First-principles data

| formula | space group | case | theory | remark | result |
|---|---|---|---|---|---|
| diamond cubic Si | Fd-3m | complex formed by N in an interstitial position and substitutional Ge, 0 charge state, S = 1/2, symmetry close to Cs | HSE06 | - | net unpaired spin on all germanium atoms combined 0.00 electrons; net unpaired spin on all nitrogen atoms combined 0.02 electrons; net unpaired spin on all silicon atoms combined 0.98 electrons |
| zincblende SiGe | - | silicon–germanium divacancy, spin-1/2 center in the ordered alloy, +1 charge state, symmetry close to Cs | r2SCAN on HSE06 geometries | - | net unpaired spin on all germanium atoms combined 0.39 electrons; net unpaired spin on all silicon atoms combined 0.61 electrons |
| low quartz (SiO2) | - | complex formed by H in an interstitial position and a substitutional Ge impurity at the Si site, q = 0, S = 1/2, approximately C1 symmetry | HSE06 | this charge is never the stable one | net unpaired spin on all germanium atoms combined 0.54 electrons; net unpaired spin on all hydrogen atoms combined 0.00 electrons; net unpaired spin on all oxygen atoms combined 0.45 electrons; net unpaired spin on all silicon atoms combined 0.01 electrons |
| β-Si3N4 | P63/m | Ge on Si's site next to O on N's site, charge 0, spin 1/2, on the N site with 3 Si at a mean 1.73 Å, about Cs symmetry | DD-PBE0 on HSE06 geometries | this charge is never the stable one | net unpaired spin on all germanium atoms combined 0.53 electrons; net unpaired spin on all nitrogen atoms combined 0.45 electrons; net unpaired spin on all oxygen atoms combined 0.00 electrons; net unpaired spin on all silicon atoms combined 0.03 electrons |
| quartz-type GeO2 | - | oxygen divacancy, q = -1, S = 1/2, approximately C2 symmetry | r2SCAN on HSE06 geometries | - | net unpaired spin on all germanium atoms combined 0.64 electrons; net unpaired spin on all oxygen atoms combined 0.36 electrons |
| HfZrO4 | Pc | substitutional Ge impurity at the Hf site, spin-1/2 center of approximate C1 symmetry in the +1 charge state, polar o-phase, Hf and Zr ordered on alternate (001) planes | PBEsol on HSE06 geometries | - | net unpaired spin on all germanium atoms combined -0.01 electrons; net unpaired spin on all hafnium atoms combined -0.01 electrons; net unpaired spin on all oxygen atoms combined 1.02 electrons; net unpaired spin on all zirconium atoms combined -0.01 electrons |
| cubic In2O3 | - | complex formed by a substitutional N impurity at the O site and a substitutional Ge impurity at the In site, +3 charge state, spin-1/2, at the In site with 6 O neighbors at an average distance of 2.19 Å, near-C1 symmetry | PBEsol on HSE06 geometries | - | net unpaired spin on all germanium atoms combined 0.00 electrons; net unpaired spin on all indium atoms combined 0.03 electrons; net unpaired spin on all nitrogen atoms combined 0.64 electrons; net unpaired spin on all oxygen atoms combined 0.34 electrons |